Relaxed structures from a DFT study of the reaction OH* + NH3 → NH2* + H2O (surface group's replacement) on hydroxylated β-Ga2O3(010), with 5.8 terminal OH and 5.8 bridging OH per nm²

They can include metastable forms and reference structures, such as a clean host or a free molecule. Learned potentials proposed many of the starting structures, and made any amorphous part.

A slab (Ga48H35NO88), relaxed in r2SCAN+rVV10 with the first 64 atoms held:
172
Lattice="11.595 0 0 -2.9132 11.8541 0 0 0 27.5" pbc="T T F"
H 0.086 2.013 6
H 5.876 2.017 6.003
H 3.481 5.823 6.08
H 9.279 5.826 6.08
H 0.776 6.104 6.14
H 6.575 6.106 6.142
H 3.143 9.469 6.338
H 8.938 9.467 6.337
O 2.661 6.245 6.365
O 8.458 6.245 6.366
O -0.102 5.953 6.536
O 5.697 5.956 6.537
O 2.764 10.25 6.752
O 8.56 10.249 6.751
O -0.211 1.915 6.909
O 5.583 1.913 6.912
H -0.789 7.461 7.334
H 5.008 7.463 7.335
H 4.661 0.448 7.402
H 10.461 0.448 7.402
H -1.98 11.414 7.382
H 3.818 11.414 7.382
H 4.384 3.201 7.571
H 10.173 3.206 7.567
Ga 0.117 4.928 8.009
Ga 5.914 4.929 8.009
Ga 2.827 6.977 7.999
Ga 8.624 6.977 8
O 1.466 0.061 8.066
O 7.263 0.061 8.067
O -1.32 7.886 8.054
O 4.477 7.888 8.054
O 1.3 11.826 8.139
O 7.098 11.827 8.137
O 1.547 3.789 8.156
O 7.344 3.789 8.156
O 4.306 3.982 8.152
O 10.102 3.982 8.155
O 1.374 8.075 8.207
O 7.172 8.075 8.207
Ga 1.709 9.922 8.244
Ga 7.506 9.922 8.243
Ga 1.116 1.959 8.26
Ga 6.912 1.959 8.261
Ga 2.921 4.041 9.534
Ga 8.717 4.042 9.535
Ga 4.236 1.048 9.645
Ga 10.034 1.049 9.644
O 2.686 2.036 9.598
O 8.483 2.036 9.598
O 0.06 5.902 9.586
O 5.857 5.903 9.587
O 2.857 5.961 9.554
O 8.654 5.961 9.555
Ga -0.029 7.827 9.558
Ga 5.768 7.827 9.558
O 0.17 9.835 9.603
O 5.967 9.835 9.604
Ga -1.381 10.825 9.586
Ga 4.416 10.825 9.586
O 2.834 9.941 9.747
O 8.632 9.941 9.747
O 0.026 1.931 9.768
O 5.823 1.93 9.769
O -1.29 7.877 11.041
O 4.502 7.883 11.038
O 1.541 3.851 11.134
O 7.341 3.852 11.137
O 4.149 3.98 11.053
O 9.94 3.989 11.069
Ga -0.039 4.843 11.078
Ga 5.764 4.836 11.07
Ga 2.898 7.002 11.068
Ga 8.697 6.999 11.074
O 1.329 8.01 11.138
O 7.127 8.008 11.135
O 4.398 11.82 11.147
O 4.275 0.05 11.188
O 10.077 0.044 11.184
Ga 1.326 1.874 11.221
Ga 7.13 1.88 11.214
Ga 1.544 9.992 11.208
Ga 7.35 9.987 11.209
O -1.405 11.818 11.156
O 8.58 2.059 12.643
Ga 2.979 4.044 12.568
Ga 8.79 4.054 12.613
O 0.037 5.892 12.591
O 5.834 5.899 12.576
O 2.816 5.96 12.586
O 8.606 5.975 12.6
Ga -0.124 7.815 12.566
Ga 5.673 7.812 12.559
O 0.094 9.809 12.639
O 5.897 9.789 12.64
Ga 4.353 1.066 12.731
Ga 10.156 1.065 12.722
O 0.169 1.939 12.747
O 5.968 1.93 12.743
O 2.774 2.063 12.66
O 2.707 9.938 12.735
O 8.514 9.919 12.737
Ga -1.48 10.81 12.707
Ga 4.326 10.794 12.68
O 4.282 3.996 14.023
O -1.405 7.882 14.019
O 4.382 7.861 14.014
O 10.017 4.034 14.102
Ga 0.029 4.873 14.116
Ga 5.872 4.879 14.091
Ga 2.793 6.974 14.115
Ga 8.614 6.979 14.137
O 1.247 7.965 14.145
O 10.095 0.006 14.225
Ga 7.247 1.889 14.212
O 1.617 3.912 14.19
O 7.42 3.905 14.167
O 7.037 7.947 14.172
Ga 7.25 9.947 14.224
Ga 1.443 9.971 14.216
O 4.391 11.809 14.216
O 4.281 0.045 14.26
Ga 1.424 1.901 14.261
O -1.429 11.83 14.255
Ga 3.184 4.015 15.529
Ga 5.5 7.847 15.519
Ga -0.28 7.862 15.526
O 8.62 2.1 15.571
O 2.825 2.167 15.62
O 5.88 5.936 15.627
O 0.117 5.978 15.607
O 0.063 9.711 15.583
O 5.841 9.702 15.611
O 0.069 1.945 15.672
O 5.939 1.924 15.724
Ga 8.871 4.007 15.683
O 2.836 5.925 15.654
O 8.689 5.982 15.693
O 2.752 9.88 15.747
O 8.551 9.891 15.736
Ga 10.054 1.008 15.778
Ga 4.266 1.063 15.823
Ga -1.39 10.806 15.797
Ga 4.392 10.807 15.762
H -0.094 2.779 16.17
H -0.339 5.477 16.327
H 5.321 5.473 16.303
H 3.378 6.426 16.329
H 6.493 1.49 16.411
H 9.231 6.498 16.356
H 2.198 10.318 16.437
H 8.016 10.293 16.46
O 10.433 4.024 16.828
H 6.541 3.742 16.973
O 4.389 4.154 16.97
O 4.441 7.534 17.023
O -1.289 7.572 17.061
N 7.489 3.994 17.266
H 3.965 8.313 17.324
O 1.531 11.849 17.282
O 4.371 11.83 17.277
O 7.294 11.846 17.273
H -1.658 8.37 17.449
O -1.217 11.513 17.444
H 0.911 0.152 17.708
H 7.43 4.902 17.715
H 0.641 11.699 17.653
H 3.516 11.718 17.722
H 6.419 11.71 17.663
H 10.288 3.996 17.777
H 3.983 4.442 17.792
H 7.768 3.299 17.952

A slab (Ga48H35NO88), relaxed in r2SCAN+rVV10 with the first 64 atoms held:
172
Lattice="11.595 0 0 -2.9132 11.8541 0 0 0 27.5" pbc="T T F"
H 0.086 2.013 6
H 5.876 2.017 6.003
H 3.481 5.823 6.08
H 9.279 5.826 6.08
H 0.776 6.104 6.14
H 6.575 6.106 6.142
H 3.143 9.469 6.338
H 8.938 9.467 6.337
O 2.661 6.245 6.365
O 8.458 6.245 6.366
O -0.102 5.953 6.536
O 5.697 5.956 6.537
O 2.764 10.25 6.752
O 8.56 10.249 6.751
O -0.211 1.915 6.909
O 5.583 1.913 6.912
H -0.789 7.461 7.334
H 5.008 7.463 7.335
H 4.661 0.448 7.402
H 10.461 0.448 7.402
H -1.98 11.414 7.382
H 3.818 11.414 7.382
H 4.384 3.201 7.571
H 10.173 3.206 7.567
Ga 0.117 4.928 8.009
Ga 5.914 4.929 8.009
Ga 2.827 6.977 7.999
Ga 8.624 6.977 8
O 1.466 0.061 8.066
O 7.263 0.061 8.067
O -1.32 7.886 8.054
O 4.477 7.888 8.054
O 1.3 11.826 8.139
O 7.098 11.827 8.137
O 1.547 3.789 8.156
O 7.344 3.789 8.156
O 4.306 3.982 8.152
O 10.102 3.982 8.155
O 1.374 8.075 8.207
O 7.172 8.075 8.207
Ga 1.709 9.922 8.244
Ga 7.506 9.922 8.243
Ga 1.116 1.959 8.26
Ga 6.912 1.959 8.261
Ga 2.921 4.041 9.534
Ga 8.717 4.042 9.535
Ga 4.236 1.048 9.645
Ga 10.034 1.049 9.644
O 2.686 2.036 9.598
O 8.483 2.036 9.598
O 0.06 5.902 9.586
O 5.857 5.903 9.587
O 2.857 5.961 9.554
O 8.654 5.961 9.555
Ga -0.029 7.827 9.558
Ga 5.768 7.827 9.558
O 0.17 9.835 9.603
O 5.967 9.835 9.604
Ga -1.381 10.825 9.586
Ga 4.416 10.825 9.586
O 2.834 9.941 9.747
O 8.632 9.941 9.747
O 0.026 1.931 9.768
O 5.823 1.93 9.769
O 4.15 3.98 11.047
O 9.95 3.975 11.046
O -1.29 7.882 11.041
O 1.541 3.849 11.131
O 7.34 3.851 11.128
Ga -0.036 4.838 11.067
Ga 5.761 4.842 11.071
Ga 2.905 7.001 11.077
Ga 8.693 7.01 11.067
O 4.513 7.875 11.057
O 1.334 8.013 11.141
O 7.127 8.013 11.143
O 4.277 0.046 11.188
O 10.069 0.044 11.183
Ga 1.33 1.867 11.217
Ga 7.125 1.87 11.217
Ga 1.553 9.991 11.214
Ga 7.344 9.985 11.212
O -1.4 11.811 11.158
O 4.391 11.815 11.157
Ga 2.979 4.044 12.559
Ga 8.776 4.046 12.552
O 0.051 5.904 12.568
O 5.855 5.894 12.576
O 2.82 5.964 12.599
O 8.625 5.962 12.585
Ga -0.116 7.819 12.561
Ga 5.666 7.813 12.61
O 5.885 9.801 12.641
Ga 4.35 1.07 12.726
Ga 10.143 1.068 12.718
O 0.165 1.923 12.734
O 5.96 1.941 12.733
O 2.769 2.057 12.652
O 8.567 2.065 12.654
O 0.094 9.798 12.652
O 8.5 9.941 12.749
Ga -1.482 10.808 12.711
Ga 4.321 10.814 12.714
O 2.712 9.933 12.753
O 4.277 3.985 14.002
O 10.082 4.007 13.997
O -1.397 7.845 14.027
Ga 0.077 4.891 14.082
Ga 5.855 4.891 14.096
Ga 8.606 6.972 14.116
O 4.442 7.81 14.092
O 4.263 0.038 14.248
O 10.05 0.04 14.237
Ga 1.397 1.893 14.246
Ga 7.193 1.907 14.247
O 1.619 3.896 14.157
O 7.429 3.919 14.168
Ga 2.843 6.957 14.154
O 1.271 7.945 14.18
O 7.059 7.946 14.168
Ga 1.447 9.963 14.233
Ga 7.208 9.959 14.222
O -1.441 11.827 14.262
O 4.335 11.848 14.252
Ga 3.18 3.99 15.509
Ga 8.988 3.99 15.497
Ga -0.262 7.852 15.521
O 5.797 9.734 15.538
O 0.008 1.965 15.642
O 5.806 1.977 15.639
O 2.755 2.157 15.632
O 8.56 2.165 15.635
O 0.076 5.943 15.608
O 0.042 9.705 15.58
O 2.818 5.857 15.671
O 5.842 5.87 15.657
O 8.646 5.898 15.673
Ga 5.579 7.837 15.694
Ga 4.196 1.037 15.807
Ga 9.991 1.028 15.796
O 2.714 9.926 15.778
O 8.502 9.944 15.756
Ga -1.411 10.795 15.801
Ga 4.373 10.825 15.799
H 5.754 2.743 16.239
H -0.062 2.759 16.204
H 5.34 5.355 16.338
H 3.354 6.42 16.345
H 9.204 6.357 16.346
H -0.358 5.469 16.352
H 7.978 10.452 16.433
H 2.176 10.394 16.468
O 4.471 4.004 16.905
O 10.286 4.054 16.876
O 4.172 7.579 16.949
H 7.873 8.285 16.94
O -1.314 7.591 17.035
H 3.56 8.325 16.953
N 6.986 7.879 17.236
O 4.416 0.009 17.279
O 7.292 11.852 17.271
O 4.563 11.566 17.431
O -1.244 11.489 17.457
H 7.161 6.953 17.608
H -1.394 8.362 17.604
H 6.402 11.705 17.646
H 0.868 0.097 17.731
H 6.658 0.124 17.735
H 0.622 11.698 17.663
H 9.988 3.87 17.77
H 4.127 3.986 17.802
H 6.593 8.462 17.968

A slab (Ga48H35NO88), relaxed in r2SCAN+rVV10 with the first 64 atoms held:
172
Lattice="11.595 0 0 -2.9132 11.8541 0 0 0 27.5" pbc="T T F"
H 0.086 2.013 6
H 5.876 2.017 6.003
H 3.481 5.823 6.08
H 9.279 5.826 6.08
H 0.776 6.104 6.14
H 6.575 6.106 6.142
H 3.143 9.469 6.338
H 8.938 9.467 6.337
O 2.661 6.245 6.365
O 8.458 6.245 6.366
O -0.102 5.953 6.536
O 5.697 5.956 6.537
O 2.764 10.25 6.752
O 8.56 10.249 6.751
O -0.211 1.915 6.909
O 5.583 1.913 6.912
H -0.789 7.461 7.334
H 5.008 7.463 7.335
H 4.661 0.448 7.402
H 10.461 0.448 7.402
H -1.98 11.414 7.382
H 3.818 11.414 7.382
H 4.384 3.201 7.571
H 10.173 3.206 7.567
Ga 0.117 4.928 8.009
Ga 5.914 4.929 8.009
Ga 2.827 6.977 7.999
Ga 8.624 6.977 8
O 1.466 0.061 8.066
O 7.263 0.061 8.067
O -1.32 7.886 8.054
O 4.477 7.888 8.054
O 1.3 11.826 8.139
O 7.098 11.827 8.137
O 1.547 3.789 8.156
O 7.344 3.789 8.156
O 4.306 3.982 8.152
O 10.102 3.982 8.155
O 1.374 8.075 8.207
O 7.172 8.075 8.207
Ga 1.709 9.922 8.244
Ga 7.506 9.922 8.243
Ga 1.116 1.959 8.26
Ga 6.912 1.959 8.261
Ga 2.921 4.041 9.534
Ga 8.717 4.042 9.535
Ga 4.236 1.048 9.645
Ga 10.034 1.049 9.644
O 2.686 2.036 9.598
O 8.483 2.036 9.598
O 0.06 5.902 9.586
O 5.857 5.903 9.587
O 2.857 5.961 9.554
O 8.654 5.961 9.555
Ga -0.029 7.827 9.558
Ga 5.768 7.827 9.558
O 0.17 9.835 9.603
O 5.967 9.835 9.604
Ga -1.381 10.825 9.586
Ga 4.416 10.825 9.586
O 2.834 9.941 9.747
O 8.632 9.941 9.747
O 0.026 1.931 9.768
O 5.823 1.93 9.769
O 4.148 3.977 11.047
O -1.292 7.874 11.041
O 4.501 7.883 11.036
O 1.539 3.85 11.132
O 7.341 3.85 11.141
O 9.939 3.985 11.069
Ga -0.042 4.841 11.075
Ga 5.764 4.831 11.063
Ga 2.897 7.002 11.071
Ga 8.694 6.998 11.076
O 1.329 8.01 11.138
O 7.126 8.011 11.134
O 4.273 0.05 11.188
O 10.076 0.046 11.184
Ga 1.326 1.87 11.22
Ga 7.131 1.876 11.221
Ga 1.548 9.992 11.21
Ga 7.347 9.99 11.208
O -1.404 11.816 11.157
O 4.399 11.818 11.155
Ga 2.972 4.044 12.553
Ga 8.788 4.047 12.613
O 0.038 5.891 12.587
O 5.836 5.904 12.56
O 2.811 5.959 12.59
O 8.605 5.968 12.601
Ga -0.123 7.812 12.564
Ga 5.67 7.819 12.556
O 0.096 9.799 12.639
O 5.889 9.796 12.641
Ga 4.355 1.071 12.728
Ga 10.149 1.068 12.723
O 0.165 1.938 12.741
O 5.972 1.924 12.744
O 2.772 2.063 12.662
O 8.574 2.062 12.656
O 2.713 9.937 12.736
O 8.514 9.921 12.732
Ga -1.475 10.805 12.706
Ga 4.323 10.813 12.707
O 4.279 4.013 13.998
O 4.383 7.846 14.016
O -1.4 7.872 14.021
O 10.022 4.036 14.097
Ga 0.032 4.879 14.114
Ga 5.872 4.891 14.07
Ga 2.799 6.957 14.132
Ga 8.616 6.973 14.138
O 4.264 0.024 14.242
O 10.079 0.006 14.222
O 1.615 3.911 14.183
O 7.413 3.908 14.194
O 7.042 7.945 14.156
O 1.255 7.952 14.153
Ga 7.249 9.947 14.216
Ga 1.452 9.955 14.217
Ga 1.402 1.893 14.259
Ga 7.226 1.894 14.254
O -1.435 11.823 14.255
O 4.357 11.822 14.258
Ga 3.178 3.991 15.493
Ga -0.277 7.859 15.529
Ga 5.51 7.864 15.513
O 5.818 1.957 15.647
O 8.615 2.11 15.589
O 2.792 2.158 15.633
O 0.138 5.979 15.608
O 5.898 5.953 15.605
O 0.062 9.707 15.583
O 5.847 9.706 15.585
O 0.046 1.939 15.655
Ga 8.903 4.009 15.684
O 2.871 5.89 15.677
O 8.699 5.973 15.695
O 2.753 9.879 15.731
O 8.546 9.878 15.73
Ga 4.211 1.003 15.807
Ga 10.036 0.994 15.784
Ga -1.4 10.792 15.796
Ga 4.397 10.808 15.806
H -0.113 2.779 16.147
H 5.644 2.79 16.122
H -0.302 5.475 16.335
H 5.342 5.533 16.295
H 3.395 6.397 16.362
H 9.235 6.494 16.361
H 2.212 10.272 16.453
H 8.012 10.286 16.452
O 10.48 4.024 16.817
O 4.521 4.044 16.865
O 4.481 7.518 17.026
O -1.288 7.562 17.062
H 6.652 4.245 17.173
O 4.436 0.006 17.298
O 7.314 11.837 17.274
N 7.617 3.984 17.367
H 4.089 8.298 17.429
O -1.237 11.51 17.438
O 4.505 11.551 17.445
H -1.656 8.358 17.455
H 6.545 0.004 17.724
H 0.866 0.107 17.706
H 7.614 3.029 17.716
H 0.642 11.686 17.677
H 6.438 11.678 17.664
H 4.198 3.866 17.753
H 10.355 3.904 17.761
H 7.945 4.612 18.094

A slab (Ga48H35NO88), relaxed in r2SCAN+rVV10 with the first 64 atoms held:
172
Lattice="11.595 0 0 -2.9132 11.8541 0 0 0 27.5" pbc="T T F"
H 0.086 2.013 6
H 5.876 2.017 6.003
H 3.481 5.823 6.08
H 9.279 5.826 6.08
H 0.776 6.104 6.14
H 6.575 6.106 6.142
H 3.143 9.469 6.338
H 8.938 9.467 6.337
O 2.661 6.245 6.366
O 8.458 6.245 6.366
O -0.102 5.953 6.536
O 5.697 5.956 6.538
O 2.764 10.25 6.752
O 8.56 10.249 6.75
O -0.211 1.915 6.909
O 5.583 1.913 6.912
H -0.789 7.461 7.334
H 5.008 7.463 7.335
H 4.661 0.448 7.402
H 10.461 0.448 7.402
H -1.98 11.414 7.382
H 3.818 11.414 7.382
H 4.384 3.201 7.571
H 10.173 3.206 7.567
Ga 0.117 4.928 8.009
Ga 5.914 4.929 8.009
Ga 2.827 6.977 7.999
Ga 8.624 6.977 8
O 1.466 0.061 8.066
O 7.262 0.062 8.067
O -1.32 7.886 8.054
O 4.476 7.888 8.054
O 1.3 11.826 8.138
O 7.098 11.827 8.137
O 1.547 3.789 8.156
O 7.344 3.789 8.156
O 4.306 3.982 8.152
O 10.102 3.982 8.155
O 1.374 8.075 8.206
O 7.172 8.075 8.206
Ga 1.709 9.922 8.244
Ga 7.506 9.922 8.244
Ga 1.116 1.959 8.26
Ga 6.912 1.959 8.261
Ga 2.921 4.041 9.534
Ga 8.717 4.042 9.535
Ga 4.236 1.048 9.644
Ga 10.034 1.049 9.644
O 2.686 2.036 9.598
O 8.483 2.036 9.598
O 0.06 5.902 9.586
O 5.857 5.903 9.587
O 2.857 5.961 9.554
O 8.654 5.961 9.554
Ga -0.03 7.827 9.558
Ga 5.768 7.827 9.558
O 0.17 9.834 9.603
O 5.967 9.835 9.604
Ga -1.381 10.825 9.586
Ga 4.416 10.825 9.586
O 2.834 9.941 9.747
O 8.632 9.941 9.747
O 0.026 1.931 9.768
O 5.823 1.93 9.769
O 4.15 3.98 11.047
O 9.95 3.976 11.046
O -1.29 7.882 11.042
O 1.541 3.849 11.131
O 7.34 3.851 11.128
Ga -0.035 4.838 11.067
Ga 5.761 4.842 11.071
Ga 2.905 7.001 11.078
Ga 8.693 7.01 11.067
O 4.513 7.875 11.057
O 1.334 8.014 11.141
O 7.127 8.013 11.142
O 4.278 0.046 11.188
O 10.069 0.044 11.183
Ga 1.33 1.868 11.217
Ga 7.125 1.87 11.216
Ga 1.554 9.991 11.214
Ga 7.344 9.985 11.213
O -1.4 11.812 11.158
O 4.392 11.815 11.157
Ga 2.98 4.044 12.559
Ga 8.777 4.045 12.552
O 0.051 5.904 12.568
O 5.855 5.894 12.577
O 2.82 5.963 12.599
O 8.626 5.961 12.585
Ga -0.116 7.819 12.562
Ga 5.666 7.813 12.61
O 5.885 9.801 12.642
Ga 4.35 1.07 12.726
Ga 10.144 1.067 12.718
O 0.165 1.922 12.734
O 5.96 1.94 12.733
O 2.769 2.057 12.652
O 8.567 2.065 12.654
O 0.094 9.798 12.652
O 8.5 9.941 12.749
Ga -1.481 10.808 12.711
Ga 4.321 10.814 12.714
O 2.712 9.934 12.753
O 4.277 3.985 14.002
O 10.082 4.007 13.997
O -1.397 7.845 14.027
Ga 0.076 4.891 14.083
Ga 5.856 4.891 14.097
Ga 8.606 6.971 14.116
O 4.442 7.81 14.091
O 4.263 0.038 14.248
O 10.051 0.039 14.237
Ga 1.397 1.893 14.247
Ga 7.193 1.907 14.246
O 1.619 3.896 14.157
O 7.429 3.918 14.168
Ga 2.843 6.957 14.154
O 1.271 7.945 14.18
O 7.059 7.945 14.168
Ga 1.447 9.962 14.233
Ga 7.209 9.959 14.223
O -1.441 11.827 14.261
O 4.335 11.848 14.252
Ga 3.18 3.99 15.509
Ga 8.988 3.989 15.497
Ga -0.264 7.852 15.522
O 5.798 9.733 15.538
O 0.009 1.965 15.643
O 5.806 1.978 15.639
O 2.756 2.158 15.632
O 8.56 2.164 15.635
O 0.075 5.943 15.609
O 0.042 9.705 15.58
O 2.817 5.858 15.671
O 5.842 5.869 15.658
O 8.645 5.897 15.673
Ga 5.579 7.836 15.692
Ga 4.196 1.037 15.808
Ga 9.991 1.028 15.796
O 2.714 9.925 15.778
O 8.504 9.943 15.756
Ga -1.411 10.795 15.8
Ga 4.374 10.824 15.799
H 5.758 2.741 16.241
H -0.064 2.76 16.202
H 5.339 5.355 16.338
H 3.354 6.421 16.344
H 9.201 6.356 16.348
H -0.359 5.469 16.353
H 7.98 10.449 16.434
H 2.177 10.395 16.468
O 4.469 4.005 16.907
O 10.286 4.053 16.876
O 4.171 7.578 16.948
O -1.318 7.594 17.035
H 3.558 8.324 16.952
H 7.879 8.26 16.953
N 6.978 7.882 17.243
O 4.42 0.007 17.278
O 10.206 -0.001 17.272
O 4.565 11.557 17.435
O -1.238 11.494 17.454
H 7.124 6.962 17.642
H -1.391 8.365 17.606
H 6.402 11.707 17.647
H 0.882 0.117 17.724
H 6.662 0.116 17.74
H 0.626 11.695 17.662
H 9.989 3.862 17.769
H 4.122 3.994 17.802
H 6.588 8.492 17.954

A slab (Ga48H33NO87), relaxed in r2SCAN+rVV10 with the first 64 atoms held:
169
Lattice="11.595 0 0 -2.9132 11.8541 0 0 0 27.5" pbc="T T F"
H 0.086 2.013 6
H 5.876 2.017 6.003
H 3.481 5.823 6.08
H 9.279 5.826 6.08
H 0.776 6.104 6.14
H 6.575 6.106 6.142
H 3.143 9.469 6.338
H 8.938 9.467 6.337
O 2.661 6.245 6.365
O 8.458 6.245 6.366
O -0.102 5.953 6.536
O 5.697 5.956 6.537
O 2.764 10.25 6.752
O 8.56 10.249 6.751
O -0.211 1.915 6.909
O 5.583 1.913 6.912
H -0.789 7.461 7.334
H 5.008 7.463 7.335
H 4.661 0.448 7.402
H 10.461 0.448 7.402
H -1.98 11.414 7.382
H 3.818 11.414 7.382
H 4.384 3.201 7.571
H 10.173 3.206 7.567
Ga 0.117 4.928 8.009
Ga 5.914 4.929 8.009
Ga 2.827 6.977 7.999
Ga 8.624 6.977 8
O 1.466 0.061 8.066
O 7.263 0.061 8.067
O -1.32 7.886 8.054
O 4.477 7.888 8.054
O 1.3 11.826 8.139
O 7.098 11.827 8.137
O 1.547 3.789 8.156
O 7.344 3.789 8.156
O 4.306 3.982 8.152
O 10.102 3.982 8.155
O 1.374 8.075 8.207
O 7.172 8.075 8.207
Ga 1.709 9.922 8.244
Ga 7.506 9.922 8.243
Ga 1.116 1.959 8.26
Ga 6.912 1.959 8.261
Ga 2.921 4.041 9.534
Ga 8.717 4.042 9.535
Ga 4.236 1.048 9.645
Ga 10.034 1.049 9.644
O 2.686 2.036 9.598
O 8.483 2.036 9.598
O 0.06 5.902 9.586
O 5.857 5.903 9.587
O 2.857 5.961 9.554
O 8.654 5.961 9.555
Ga -0.029 7.827 9.558
Ga 5.768 7.827 9.558
O 0.17 9.835 9.603
O 5.967 9.835 9.604
Ga -1.381 10.825 9.586
Ga 4.416 10.825 9.586
O 2.834 9.941 9.747
O 8.632 9.941 9.747
O 0.026 1.931 9.768
O 5.823 1.93 9.769
O 4.152 3.979 11.049
O 9.949 3.981 11.047
O -1.293 7.882 11.039
O 4.507 7.878 11.046
O 1.544 3.847 11.135
O 7.339 3.851 11.131
Ga -0.032 4.838 11.069
Ga 5.762 4.845 11.077
Ga 2.898 7.002 11.071
Ga 8.695 7.004 11.073
O 1.329 8.013 11.137
O 7.128 8.013 11.144
O 4.277 0.046 11.186
O 10.073 0.046 11.187
Ga 1.329 1.871 11.221
Ga 7.128 1.873 11.214
Ga 1.546 9.989 11.208
Ga 7.348 9.988 11.215
O -1.403 11.815 11.157
O 4.394 11.818 11.151
O 8.576 2.059 12.648
Ga 2.994 4.041 12.572
Ga 8.783 4.05 12.559
O 0.047 5.901 12.571
O 5.846 5.899 12.585
O 2.818 5.959 12.587
O 8.614 5.966 12.594
Ga -0.13 7.818 12.565
Ga 5.668 7.814 12.581
O 0.087 9.806 12.645
O 5.891 9.795 12.648
Ga 4.352 1.062 12.725
Ga 10.157 1.064 12.728
O 0.179 1.92 12.748
O 5.963 1.934 12.742
O 2.779 2.057 12.656
O 2.706 9.936 12.739
Ga -1.483 10.818 12.715
Ga 4.321 10.802 12.694
O 8.502 9.942 12.754
O 4.295 3.989 14.012
O 10.092 3.999 14
O -1.423 7.855 14.018
O 4.382 7.853 14.036
Ga 0.086 4.886 14.087
Ga 5.877 4.885 14.111
Ga 2.794 6.961 14.128
Ga 8.589 6.964 14.14
O 1.235 7.95 14.147
O 4.28 0.034 14.249
Ga 7.219 1.902 14.222
O 1.638 3.901 14.176
O 7.444 3.909 14.152
O 7.031 7.946 14.19
Ga 1.435 9.955 14.218
Ga 7.231 9.957 14.24
O 4.376 11.829 14.23
O 10.072 0.035 14.251
Ga 1.435 1.903 14.263
O -1.424 11.833 14.267
Ga 3.215 4.032 15.549
Ga 8.998 3.996 15.507
Ga -0.302 7.849 15.525
O 2.835 2.176 15.628
O 8.581 2.16 15.62
O 5.893 5.917 15.644
O 0.089 5.954 15.603
Ga 5.47 7.838 15.571
O 0.045 9.697 15.586
O 5.828 9.711 15.592
O 0.052 1.955 15.665
O 5.903 1.964 15.738
O 2.829 5.914 15.653
O 8.65 5.888 15.674
O 2.741 9.878 15.732
Ga 4.252 1.036 15.808
Ga 10.022 1.036 15.806
O 8.534 9.908 15.75
Ga -1.401 10.804 15.809
Ga 4.381 10.807 15.772
H -0.026 2.746 16.231
H 5.363 5.397 16.32
H -0.355 5.468 16.336
H 6.472 1.588 16.443
H 9.182 6.395 16.357
H 3.347 6.463 16.363
H 2.191 10.286 16.44
H 7.999 10.315 16.471
O 10.321 4.03 16.86
O 4.335 4.291 17.015
O -1.361 7.526 17.017
N 4.345 7.549 17.088
O 4.439 0.002 17.286
O 10.184 0.011 17.285
H 4.808 3.496 17.277
O 4.375 11.817 17.286
H -1.743 8.309 17.423
O -1.215 11.527 17.446
H 3.909 8.372 17.485
H 0.914 0.159 17.724
H 0.637 11.714 17.665
H 3.516 11.734 17.729
H 6.399 11.744 17.691
H 10.026 4.002 17.774
H 4.791 7.048 17.849
